Simulation summary

Compound, Space group, System, Functional, Remark, Result
reactant complex of the gas-phase oxidative addition Ir(EtCp)(CO) + HCl → IrH(EtCp)Cl(CO), -, triplet state, ωB97X-D3(BJ), -, Cl-H distance (bond that the reaction breaks) 1.33 Å; Cl-H Mayer bond order (bond that the reaction breaks) 0.82; Ir-Cl distance (bond that the reaction forms) 3.52 Å; Ir-Cl Mayer bond order (bond that the reaction forms) 0.07; Ir-H distance (bond that the reaction forms) 2.20 Å; Ir-H Mayer bond order (bond that the reaction forms) 0.17
gas-phase ligand exchange Ir(acac)(cod) + TiCl4 → Ir(cod)Cl + Ti(acac)Cl3, -, "acac: acetylacetonate, cod: 1,5-cyclooctadiene", ωB97X-D3(BJ), -, Ir-Cl distance (new bond in the first product) 2.29 Å; Ir-Cl Mayer bond order (new bond in the first product) 0.84; Hirshfeld charge on the Ir in the first product 0.24 e; Ti-O distance (new bond in the second product) 1.90 Å; Ti-O Mayer bond order (new bond in the second product) 1.19; Hirshfeld charge on the Ti in the second product 0.46 e
rutile TiO2 supercell (16 formula units) containing 1 interstitial H plus 1 Dy substituting for Ti, -, "lowest-energy ordering found, stress-free lattice, symmetry P1, ideal rutile axes chosen so that a ≤ b, single domain, mechanically clamped response at 0 K", r2SCAN+rVV10 with PBEsol's Born charges and ε∞, "this method missed its lab check; the rutile cell can't hold a distortion that may lower it; the cell is polar, so this may be a frozen ferroelectric's response; undoped rutile TiO2 comes out much too soft", lowest principal static permittivity 169; middle principal static permittivity 219; highest principal static permittivity 267
"freestanding ZrO2 membrane with (001) faces and 6 cation layers, derived from the monoclinic P21/c polymorph", -, "2×1 surface cell, unpassivated surfaces, 1 Zn_Zr and 1 V_O per 54 Å² supercell, dopants in the central layers of the slab", r2SCAN+rVV10, not checked against measurements; the doped film is only metastable; the k-mesh can miss a band edge, ionisation energy (face with the higher vacuum level) 8.10 eV; ionisation energy (face with the lower vacuum level) 7.88 eV; electron affinity (face with the higher vacuum level) 4.17 eV; electron affinity (face with the lower vacuum level) 3.94 eV; computed band gap (counting any surface states) 3.9 eV
"SiMe3(NMe2) adsorbed on AlN(0001), with three F for every four top Al atoms", -, "adsorbed without dissociation, 1.00/nm²", r2SCAN+rVV10, not checked against measurements; the slab has an unscreened polarization field; a bond of the surface opens, adsorption energy (negative if bound) -2.40 eV
interstitial oxygen near the interface between amorphous Al2O3 and bixbyite In2O3(001), -, "5.0 Å into the amorphous Al2O3 from interface 1, bonded to 2 Al + 1 O at charge 0, bonded to 3 Al at charge -2, Fermi level at the VBM of bixbyite In2O3, against O2 molecules", r²SCAN, one site in one model; not checked against measurements, formation energy (charge 0) 0.93 eV
outward diffusion of N at the ferromagnetic Ni(111) surface, -, "2.1 N atoms/nm², from its most stable site up to 2.15 Å deep to that on the surface", rev-vdW-DF2 + harmonic transition-state theory, this method missed its lab check, log10 of the rate constant in s⁻¹ (200 °C) 7.4; log10 of the rate constant in s⁻¹ (300 °C) 8.4; log10 of the rate constant in s⁻¹ (400 °C) 9.1
H/Si(110) (H-capped everywhere but the reacting site), -, "band of the bend of H bonded to two Si (one mode per cell) at the reacting site after the step SiH2CH3* → SiH* + CH4(g) (at two bonded surface atoms (Si-SiH2CH3 and Si-H)), cell covering 1.3 square nanometres", GGA-PBEsol, not checked against measurements; the product may have lower forms, "infrared intensity (per cell, field normal to the surface) 1.6 km/mol"
a-In-Ga-Zn-O (In:Ga:Zn = 2:1:2) containing an H_i defect, -, "sample #5 (161 atoms), Fermi level at the CBM, relative to ½H2", r²SCAN, "a learned potential made the glass; the activation energy is too high, to judge by measurements", lowest formation energy plus long-range migration barrier (charge +1) -0.16 eV
iridium (Ir), Fm-3m, "randomly placed Ge atoms on Ir sites, concentration of 2.9 per 100 host sites", GGA-PBEsol, -, typical distance from Ge to the nearest Ge 4.50 Å; typical distance from Ge to the nearest Ir 2.67 Å; typical distance from Ir to the nearest Ir 2.70 Å
amorphous In-Ga-Zn oxide (In:Ga:Zn = 1:3:2), -, "Ga atom (bonded to 5 O; 3.72 Å from the defect) at an O vacancy (charge +2; the missing O was bonded to 1 In, 1 Ga and 2 Zn; nearest metals Ga at 1.9 Å, Zn at 2.3 Å, Zn at 2.3 Å, In at 2.8 Å and Zn at 3.4 Å)", HSE06 on r2SCAN geometries, such values missed their lab check; a learned potential made the glass, quadrupole coupling C_Q of ⁷¹Ga -13.2 MHz
"Mg diffusion along the symmetrical [1-10] tilt boundary (Σ = 3, (111) boundary plane) in face-centred cubic Al", -, -, GGA-PBEsol, the same calculation in r2SCAN missed its lab check, "activation energy including any defect formation (along [1-10]) 1.26 eV; activation energy including any defect formation (along [11-2]) 1.26 eV; activation energy in the easiest direction minus the bulk's -0.07 eV; activation energy in the easiest direction minus the bulk's, plus the segregation energy -0.10 eV"
amorphous In-Zn oxide (In:Zn = 1:5), -, "In atom (bonded to 4 O; to 5 O without the defect; 2.40 Å from the defect) at an O vacancy holding one H (charge +1; as H on metal; the missing O was bonded to 1 In and 3 Zn; nearest metals Zn at 2.1 Å, Zn at 2.2 Å, Zn at 2.4 Å, In at 2.4 Å and Zn at 3.1 Å)", HSE06 on r2SCAN geometries, "such values missed their lab check, which had only other elements; a learned potential made the glass", quadrupole coupling C_Q of ¹¹⁵In -157 MHz
amorphous In-Ga-Zn oxide (In:Ga:Zn = 1:1:2), -, "O atom (of a hydroxyl; neighbours Zn at 2.04 Å (which has 5 O), Ga at 2.10 Å (5 O), Zn at 2.15 Å (5 O); H at 0.973 Å; 0.97 Å from the defect) at interstitial H (charge -1; as a hydroxyl; nearest metals Zn at 2.5 Å, Ga at 2.5 Å, Zn at 2.6 Å, Ga at 2.7 Å and Zn at 2.8 Å)", HSE06 on r2SCAN geometries, "such values missed their lab check; a learned potential made the glass; metals trap two of the electrons, and in HSE06 such forms are almost never as stable as charge +1; includes a lasting rearrangement of the glass", quadrupole coupling C_Q of ¹⁷O -5.89 MHz; field-gradient asymmetry η 0.48
HfZrO4, Pc, "La on Zr's site next to Ta on Hf's site, polar orthorhombic phase, Hf and Zr in alternate (001) planes, charge +1, spin 1/2, about C1 symmetry, nucleus: Zr with 7 O at 2.02 to 2.27 Å, 2.12 Å from the atom with the most spin", r2SCAN on HSE06 geometries, "a lower, rearranged state exists", quadrupole coupling eQVzz/h of ⁹¹Zr 40.2 MHz; net spin on the atom (in its Voronoi cell) -0.012 electrons
"hydroxylated hexagonal La2O3(0001), with 10.0 OH per nm²", -, "C atom (bonded to H, O and 2 C) of intact adsorbed iPrOH, coverage 0.83 per nm²", HSE06 ΔSCF on r2SCAN+rVV10 geometries, "not checked against measurements; one of several forms of this termination; the surface is metastable, as it has a lower form; a little less sure, as it converged slowly", "core-level C 1s binding-energy shift (relative to C bonded to H, O and 2 C in gaseous iPrOH) -1.41 eV"
clean Rh(100) surface after uptake of 3.5 Cl atoms/nm², -, "reaction Cl(g) → Cl(surface), simulation cell with a 1.15 nm² cross-section parallel to the surface", r2SCAN+rVV10, this method missed its lab check; its electronic state is in doubt, mean reaction energy (from zero up to this coverage) -4.03 eV
monoclinic gallium(III) oxide, -, "pair made of a zinc atom occupying a gallium lattice site and an iron atom occupying a gallium lattice site, charge +2, spin 3, on the Ga site with 4 O at a mean 1.84 Å and the Ga site with 6 O at a mean 2.00 Å, about C1 symmetry, nucleus: Fe with 6 O at 1.78 to 2.16 Å, part of the defect and with the most spin", PBEsol on HSE06 geometries, the ground state is unsure; not a gapped ground state in this method, net spin on the atom (in its Voronoi cell) 3.175 electrons
ordered Ga0.5Al0.5Sb, P-4m2, "erbium atom occupying a gallium lattice site, ordered alloy, under the most favorable growth conditions for the defect, Δμ_Er = -2.23 eV and Δμ_Ga = 0 eV relative to the elemental phases", r2SCAN+rVV10 with HSE06 band edges, the defect may not keep this charge in a larger cell; the guest's 4f shell is frozen; not checked against measurements, formation energy with Fermi level at valence band top (charge -1) 3.77 eV
splitting of chemisorbed AlHCl into adsorbed AlCl and a hydrogen adatom on Al-terminated NiAl(100), -, -, rev-vdW-DF2, -, Al-H distance in the transition state (breaking bond) 2.75 Å; magnitude of the transition state's imaginary frequency (rigid slab) 505 cm-1; net Bader charge on the adsorbate in the transition state -0.80 e; zero-point correction to the forward barrier -0.06 eV
a-As2Se3, -, "one triplet O2 molecule, most favorable site in one cell, center to nearest glass atom 2.79 Å before insertion, shortest contact after insertion 2.81 Å for O–As", r2SCAN on r2SCAN+rVV10 geometries, not checked against measurements; a learned potential made the glass; the search can miss sites where the gas takes an electron or reacts, "solution energy (from the free gas, negative if bound) 0.12 eV"
amorphous gallium-zinc oxide (1:1 Ga:Zn), -, "Zn atom (bonded to 4 O; 3.99 Å from the defect) at interstitial H (charge -1; as H on metal; nearest metals Zn at 1.6 Å, Ga at 2.1 Å, Ga at 2.4 Å, Zn at 3.0 Å and Zn at 3.1 Å)", r²SCAN, "not checked against measurements; a learned potential made the glass; usually not the lowest form at this charge; without the cell's charged background, about 0.2 eV higher per unit of positive charge; with the core hole its sign may differ", initial-state Zn 1s binding-energy shift (relative to its element's mean in the defect-free film) 0.01 eV; initial-state Zn 1s binding-energy shift (relative to the same atom without the defect) 0.03 eV
Si–O bond cleavage by aqueous HF2⁻ in the low-k organosilicate cluster model Si(CH3)2(OH)-OSi(OH)3, -, "explicit solvation by 3 further H2O, 1 mol dm⁻³ etchant, by an associative mechanism", PBE0-D3(BJ)/SMD//B3LYP-D4, "this method missed its lab check; no saddle was found, so a constrained structure stands in for it", "Gibbs energy of the second transition state relative to the separated reactants (Si-O breaks and H transfer, 25 °C) 75.5 kJ/mol"
α-aluminum oxide, R-3c, "pair made of a zinc atom occupying an aluminum lattice site and a germanium atom occupying an aluminum lattice site, spin-1/2 center with charge -1 and roughly C3 symmetry", HSE, this charge is never the stable one, net spin on all the Al atoms 0.02 electrons; net spin on all the Ge atoms 0.41 electrons; net spin on all the O atoms 0.57 electrons; net spin on all the Zn atoms 0.00 electrons
polar orthorhombic (Pca21) ZrO2 with Nb on 6.25% of the cation sites and N on 3.12% of the anion sites, -, "stress-free, one quasi-random Zr30Nb2O62N2 cell, uniform polarization reversal with oxygen crossing the cation planes, through Pbcm", GGA-PBEsol, not checked against measurements, "switching barrier 131.2 meV per formula unit; energy of the reversed state relative to the start, with the dopants left in place 6.7 meV per formula unit; spontaneous polarization (half the charge switched along c) 65.9 μC/cm²"
a-SiO2 slab carrying 1.4 free OH per nm² of surface, -, "etch step (*O)2SiF2 + H2O(g) → (*O)SiF2(OH) + *OH (H2O breaking the Si-O back bond; once the site has reacted with 1 HF), Si site with initial bond lengths Si-F 1.58, 1.58 Å and Si-O 1.59, 1.61 Å, breaking the 1.61 Å bond, 1.45 nm² cell", HSE06-D3(BJ)//r2SCAN+rVV10 with a ωB97M-V cluster correction, "r2SCAN+rVV10 missed its lab check on barriers; one patch of a glass that a learned potential made; one site of one small amorphous model; the surface is metastable, as it has a lower form", activation barrier (from the adsorbed state) 1.33 eV; transition-state energy (relative to the separated reactants) 0.86 eV; reverse barrier 1.66 eV; overall barrier (largest rise from any state to a later one) 1.33 eV
amorphous indium gallium zinc oxide with an atomic ratio of In:Ga:Zn = 3:1:1, -, "Ga atom (bonded to 5 O; 2.96 Å from the defect) at interstitial H (charge +1; as a hydroxyl; nearest metals In at 2.4 Å, Zn at 2.6 Å, In at 2.6 Å, In at 2.9 Å and Ga at 3.0 Å)", r²SCAN, such values missed their lab check; a learned potential made the glass, quadrupole coupling C_Q of ⁷¹Ga -13.3 MHz; field-gradient asymmetry η 0.84
HfSiO4, I41/amd, "La on Hf's site next to Y on Hf's site, charge 0, spin 1, about C1 symmetry, nucleus: Hf with 8 O at 2.03 to 2.29 Å, 2.09 Å from the atom with the most spin", HSE, the defect's images may have set the spin's place; the isotropic part lacks core polarization, isotropic ¹⁷⁷Hf hyperfine coupling a -8.95 MHz; axial ¹⁷⁷Hf hyperfine coupling b (A∥ = a + 2b) -0.30 MHz
rs-AlN with 12.5 cation% Li and 12.5 cation% P, -, "fully relaxed, single Al36Li6P6N48 SQS", HSE06 on r2SCAN+rVV10 geometries, not checked against measurements, highest filled level relative to the wurtzite phase's (aligned at the anions) -0.93 eV; lowest empty level relative to the wurtzite phase's (aligned at the anions) 0.37 eV
protolysis reaction InF3(g) + HN(CH3)2(g) → In(N(CH3)2)F2(g) + HF(g), -, -, ωB97X-D3(BJ), -, In-F distance (reacting bond in the first reactant) 1.92 Å; In-F Mayer bond order (reacting bond in the first reactant) 0.91; Hirshfeld charge on the In in the first reactant 0.99 e; H-N distance (reacting bond in the second reactant) 1.01 Å; H-N Mayer bond order (reacting bond in the second reactant) 0.98
TiI adsorbed on Al-terminated γ-TiAl(110) precovered with 17.5 Al per nm², -, 1.37 nm² of surface per periodic cell, optB88-vdW//rev-vdW-DF2, the same calculation in rev-vdW-DF2 missed its lab check on clean surfaces, "formation energy (against Ti(s), HI(g) and H2(g)) -1.69 eV; change in adsorption energy from the clean surface (positive if weaker) 0.11 eV"
gas-phase ligand exchange Rh(C2H4)2(acac) + Si2H6 → RhH(C2H4)2 + CH3C(O)CHC(CH3)OSiH2SiH3, -, acac: acetylacetonate, transition-state theory with Eckart tunneling on ωB97M-V//ωB97X-D3(BJ), not checked against measurements, "log10 of the rate constant in cm³ molecule⁻¹ s⁻¹ (100 °C, high-pressure limit) -26.8; log10 of the rate constant in cm³ molecule⁻¹ s⁻¹ (200 °C, high-pressure limit) -24.2; log10 of the rate constant in cm³ molecule⁻¹ s⁻¹ (300 °C, high-pressure limit) -22.6; log10 of the rate constant in cm³ molecule⁻¹ s⁻¹ (400 °C, high-pressure limit) -21.4"